According to binary-encounter-Bethe (BEB) theory on Hartree-Fock orbitals with an ωB97M-V threshold, gaseous Zn(Me-amd)2 (name: bis(N,N'-dimethylacetamidinato)zinc) (remark: not checked against measurements) has an electron collisional ionisation rate coefficient in a Maxwellian plasma with kT_e = 2 eV of 1.6e-15 m³/s, an electron collisional ionisation rate coefficient in a Maxwellian plasma with kT_e = 3 eV of 8.5e-15 m³/s, an electron collisional ionisation rate coefficient in a Maxwellian plasma with kT_e = 5 eV of 4.5e-14 m³/s and an electron collisional ionisation rate coefficient in a Maxwellian plasma with kT_e = 10 eV of 2.1e-13 m³/s.

At the binary-encounter-Bethe (BEB) theory on Hartree-Fock orbitals with an ωB97M-V threshold level, gaseous Mo(CO)2(PF3) (name: dicarbonyl(trifluorophosphine)molybdenum) (remark: not checked against measurements; Hartree-Fock's electronic state may differ from DFT's) shows an electron collisional ionisation rate coefficient in a Maxwellian plasma with kT_e = 2 eV of 6.5e-16 m³/s, an electron collisional ionisation rate coefficient in a Maxwellian plasma with kT_e = 3 eV of 3.9e-15 m³/s, an electron collisional ionisation rate coefficient in a Maxwellian plasma with kT_e = 5 eV of 2.1e-14 m³/s and an electron collisional ionisation rate coefficient in a Maxwellian plasma with kT_e = 10 eV of 1e-13 m³/s.

According to binary-encounter-Bethe (BEB) theory on Hartree-Fock orbitals with an ωB97M-V threshold, gaseous WO2H2 (name: dihydridodioxotungsten) (remark: not checked against measurements; Hartree-Fock's electronic state may differ from DFT's) has an electron collisional ionisation rate coefficient in a Maxwellian plasma with kT_e = 2 eV of 5.8e-17 m³/s, an electron collisional ionisation rate coefficient in a Maxwellian plasma with kT_e = 3 eV of 7.1e-16 m³/s, an electron collisional ionisation rate coefficient in a Maxwellian plasma with kT_e = 5 eV of 6.4e-15 m³/s and an electron collisional ionisation rate coefficient in a Maxwellian plasma with kT_e = 10 eV of 4.1e-14 m³/s.

According to binary-encounter-Bethe (BEB) theory on Hartree-Fock orbitals with an ωB97M-V threshold, gaseous InMe2(dmp) (name: (3-dimethylaminopropyl)dimethylindium (DADI)) (remark: not checked against measurements) has an electron collisional ionisation rate coefficient in a Maxwellian plasma with kT_e = 2 eV of 8.1e-16 m³/s, an electron collisional ionisation rate coefficient in a Maxwellian plasma with kT_e = 3 eV of 5.6e-15 m³/s, an electron collisional ionisation rate coefficient in a Maxwellian plasma with kT_e = 5 eV of 3.4e-14 m³/s and an electron collisional ionisation rate coefficient in a Maxwellian plasma with kT_e = 10 eV of 1.7e-13 m³/s.

At the binary-encounter-Bethe (BEB) theory on Hartree-Fock orbitals with an ωB97M-V threshold level, gaseous P(CF3) (name: (trifluoromethyl)phosphorus) (remark: not checked against measurements) shows an electron collisional ionisation rate coefficient in a Maxwellian plasma with kT_e = 2 eV of 1.3e-16 m³/s, an electron collisional ionisation rate coefficient in a Maxwellian plasma with kT_e = 3 eV of 1.1e-15 m³/s, an electron collisional ionisation rate coefficient in a Maxwellian plasma with kT_e = 5 eV of 7.1e-15 m³/s and an electron collisional ionisation rate coefficient in a Maxwellian plasma with kT_e = 10 eV of 4e-14 m³/s.

According to binary-encounter-Bethe (BEB) theory on Hartree-Fock orbitals with an ωB97M-V threshold, gaseous Ir(MeCp)2 (name: bis(methylcyclopentadienyl)iridium) (remark: not checked against measurements; Hartree-Fock's electronic state may differ from DFT's) has an electron collisional ionisation rate coefficient in a Maxwellian plasma with kT_e = 2 eV of 3.6e-15 m³/s, an electron collisional ionisation rate coefficient in a Maxwellian plasma with kT_e = 3 eV of 1.5e-14 m³/s, an electron collisional ionisation rate coefficient in a Maxwellian plasma with kT_e = 5 eV of 6.3e-14 m³/s and an electron collisional ionisation rate coefficient in a Maxwellian plasma with kT_e = 10 eV of 2.6e-13 m³/s.

At the binary-encounter-Bethe (BEB) theory on Hartree-Fock orbitals with an ωB97M-V threshold level, gaseous HfI3 (name: hafnium triiodide) (remark: not checked against measurements; Hartree-Fock's electronic state may differ from DFT's) shows an electron collisional ionisation rate coefficient in a Maxwellian plasma with kT_e = 2 eV of 1.1e-15 m³/s, an electron collisional ionisation rate coefficient in a Maxwellian plasma with kT_e = 3 eV of 7.5e-15 m³/s, an electron collisional ionisation rate coefficient in a Maxwellian plasma with kT_e = 5 eV of 4.1e-14 m³/s and an electron collisional ionisation rate coefficient in a Maxwellian plasma with kT_e = 10 eV of 1.8e-13 m³/s.

According to binary-encounter-Bethe (BEB) theory on Hartree-Fock orbitals with an ωB97M-V threshold, gaseous SiMe2(OSiMe3) (name: dimethyl(trimethylsiloxo)silicon) (remark: not checked against measurements) has an electron collisional ionisation rate coefficient in a Maxwellian plasma with kT_e = 2 eV of 7.9e-16 m³/s, an electron collisional ionisation rate coefficient in a Maxwellian plasma with kT_e = 3 eV of 4.8e-15 m³/s, an electron collisional ionisation rate coefficient in a Maxwellian plasma with kT_e = 5 eV of 2.8e-14 m³/s and an electron collisional ionisation rate coefficient in a Maxwellian plasma with kT_e = 10 eV of 1.5e-13 m³/s.